[r2SCAN] β-divanadium nitride [P-31m, trigonal], dilute solid solution of chromium: Cr solution energy E_sol = 0.60 eV, enthalpy of dissolution per Cr atom at saturation = 0.60 eV, volume change per Cr solute atom = -0.4 Å³
[r2SCAN] beta-ZrSi [Cmcm], dilute Cr solute: Cr solution energy E_sol = 0.71 eV, enthalpy of dissolution per Cr atom at saturation = 1.18 eV, volume change per Cr solute atom = -4.4 Å³, E_bind(Cr–vac) = 0.23 eV